Computed values

Calculations on a (010)-oriented surface of Tl₂Se₃ [C2/c] (thickness t = 9.4 Å) with r2SCAN meta-GGA yield an electron affinity of 3.87 eV.